Calculated properties

an O vacancy with added Cl near the interface of amorphous SiO2 on amorphous InGaZnO4 (0.7 Å into the amorphous InGaZnO4 from interface 2) was studied in HISS (remark: one site in one model; not checked against measurements), where its detachment energy of chlorine as a free atom, with the charge state staying at +1 equals 3.25 eV.

Within HISS, a Si dangling bond (backed by three O) with added Cl near the interface of SiO2 on Si(001) (3.1 Å into the amorphous SiO2 from interface 1) (remark: one site in one model; the site was built around H, so may be tight; a lower structure may be missing; not checked against measurements) is found to have a detachment energy of chlorine as a free atom, with the charge state staying at 0 of 5.03 eV, a binding energy relative to an isolated Cl atom with the Fermi level at the Si valence band maximum (positive = bound) of 4.61 eV, a BE relative to gas-phase atomic Cl (EF = (EC + EV)/2 of Si, positive = favorable binding) of 5.03 eV and a dissociation energy to release a free Cl atom with the Fermi level at the CBM of Si (positive if bound) of 5.03 eV.

Within HISS, the Si_DB–Cl complex (Si back-bonded to Ge, O and Si) close to the interface of the HfO₂/SiO₂ bilayer with Si₀.₅Ge₀.₅(001) fully strained to Si (depth 0.6 Å in Si₀.₅Ge₀.₅ from interface 1, upper Si₀.₅Ge₀.₅(001)/SiO₂ interface) (remark: one site in one model; the site was built around H, so may be tight; a lower structure may be missing; not checked against measurements) is found to have a detachment energy of chlorine as a free atom, with the charge state staying at 0 of 3.87 eV, a binding energy relative to an isolated Cl atom (positive if bound) with the Fermi level at the valence band maximum of Si₀.₅Ge₀.₅ of 3.82 eV, an energy released on binding a free Cl atom with the Fermi level in the middle of the Si₀.₅Ge₀.₅ band gap of 3.87 eV and a Cl binding energy relative to the gas-phase atom (positive when bound, electron chemical potential at the Si₀.₅Ge₀.₅ CBM) of 3.87 eV.

V_O + Cl near the interface of a-HfO₂ on a-In₂O₃ (5.4 Å into the a-HfO₂ from interface 1) was studied in r²SCAN (remark: one site in one model; not checked against measurements), where its detachment energy of chlorine as a free atom, with the charge state staying at +1 equals 4.95 eV.

Within r²SCAN, a Si dangling bond (backed by one Ge, one O and one Si) with added Cl near the interface of HfO2/SiO2 on Si0.75Ge0.25(001) strained to Si (0.6 Å into the Si0.75Ge0.25 from interface 1, the upper (001) face of Si0.75Ge0.25 against SiO2) (remark: one site in one model; the site was built around H, so may be tight; a lower structure may be missing; not checked against measurements) is found to have a detachment energy of chlorine as a free atom, with the charge state staying at 0 of 3.94 eV, a binding energy relative to an isolated Cl atom (positive if bound) with the Fermi level at the valence band maximum of Si₀.₇₅Ge₀.₂₅ of 3.94 eV, an energy released on binding a free Cl atom with the Fermi level in the middle of the Si₀.₇₅Ge₀.₂₅ band gap of 3.94 eV and a Cl binding energy relative to the gas-phase atom (positive when bound, electron chemical potential at the Si₀.₇₅Ge₀.₂₅ CBM) of 3.94 eV.

Within HISS, V_O + Cl near the interface of a-Al₂O₃ on a-InGaZnO₄ (0.4 Å into the a-Al₂O₃ from interface 2) (remark: one site in one model; includes a wider rearrangement of the stack; an unsure charge correction; a lower structure may be missing; not checked against measurements) is found to have a binding energy of Cl relative to a free Cl atom (positive if bound), Fermi level at the VBM of amorphous InGaZnO₄ of -1.58 eV, a dissociation energy for release of a free Cl atom, EF at midgap of a-InGaZnO₄ of 0.20 eV and a binding energy Eb referenced to an isolated Cl atom, positive for a bound state, for the Fermi level at the conduction band minimum of amorphous InGaZnO₄ of 1.98 eV.

Within r²SCAN, a Si dangling bond (backed by two N and one O) with added Cl near the interface of SiO2 on Si3N4 (0.7 Å into the a-Si₃N₄ from interface 2) (remark: one site in one model; its depth differs with its charge; the site was built around H, so may be tight; a lower structure may be missing; not checked against measurements) is found to have a binding energy of Cl relative to a free Cl atom (positive if bound), Fermi level at the VBM of amorphous Si₃N₄ of 3.01 eV.

Within HSE, the Cl-decorated •Si≡Si_3 center in the near-interface region of an Al₂O₃/Si(001) stack (0.9 Å deep in Si, interface 1, top Al₂O₃/Si(001) interface) (remark: one site in one model; the site was built around H, so may be tight; a lower structure may be missing; the passivant also bonds to other atoms; not checked against measurements) is found to have a detachment energy of chlorine as a free atom, with the charge state staying at 0 of 2.53 eV, a binding energy relative to an isolated Cl atom with the Fermi level at the Si valence band maximum (positive = bound) of 2.48 eV, a BE relative to gas-phase atomic Cl (EF = (EC + EV)/2 of Si, positive = favorable binding) of 2.53 eV and a dissociation energy to release a free Cl atom with the Fermi level at the CBM of Si (positive if bound) of 1.99 eV.

Within HISS, an As dangling bond (backed by one Al, one Ga and one In) with added Cl near the interface of Al2O3 on As-terminated In0.5Ga0.5As(001) (0.8 Å into the In0.5Ga0.5As from interface 2, the lower As-terminated (001) face of In0.5Ga0.5As against Al2O3) (remark: one site in one model; the site was built around H, so may be tight; a lower structure may be missing; the passivant doesn't stay bonded at the defect; the defect moves or rebonds away from this site; not checked against measurements) is found to have a detachment energy of chlorine as a free atom, with the charge state staying at -1 of 2.74 eV.

an undercoordinated Si site (three C neighbors, one dangling bond) to which Cl has been added near the boundary between SiO₂ and the polar planes of 4H-SiC (interface 1 (SiO₂ on the silicon face, (0001), of 4H-SiC), 0.8 Å into the 4H-SiC) was studied in HISS (remark: one site in one model; the site was built around H, so may be tight; a lower structure may be missing; not checked against measurements), where its detachment energy of chlorine as a free atom, with the charge state staying at 0 equals 2.93 eV, its energy required to remove the bound Cl as a free atom when the Fermi level lies at the 4H-SiC valence band maximum (VBM) equals 0.93 eV, its binding energy relative to an isolated Cl atom with the Fermi level at midgap of 4H-SiC (positive = bound) equals 2.77 eV and its E_bind(Cl) (isolated-atom reference, exothermic positive, EF = E_CBM of 4H-SiC) equals 2.79 eV.

a Si dangling bond (backed by two O and one Si) with added Cl near the interface of SiO2 on Si0.75Ge0.25(110) strained to Si (1.4 Å into the a-SiO₂ from interface 1) was studied in HISS (remark: one site in one model; the site was built around H, so may be tight; a lower structure may be missing; not checked against measurements), where its detachment energy of chlorine as a free atom, with the charge state staying at 0 equals 4.13 eV, its binding energy relative to an isolated Cl atom (positive if bound) with the Fermi level at the valence band maximum of Si₀.₇₅Ge₀.₂₅ equals 3.64 eV, its energy released on binding a free Cl atom with the Fermi level in the middle of the Si₀.₇₅Ge₀.₂₅ band gap equals 4.13 eV and its Cl binding energy relative to the gas-phase atom (positive when bound, electron chemical potential at the Si₀.₇₅Ge₀.₂₅ CBM) equals 4.13 eV.